Calculated properties

| Formula | Space group | Case | Method | Formation energy [eV] |
|---|---|---|---|---|
| ScCo2In | P4/mmm | neutral Sc-on-In antisite, 32-atom cell, from the pure elements | r²SCAN | -0.51 |
| indium gallium aluminum phosphide (In$_{3}$GaAl$_{3}$P$_{7}$) | Cm, #8 | neutral P vacancy defect (Vac$_\text{P}$) (site 3 of 7), 42-site supercell, all Δμ = 0 relative to the elemental phases | SevenNet-0 (machine-learned potential) | 3.08 |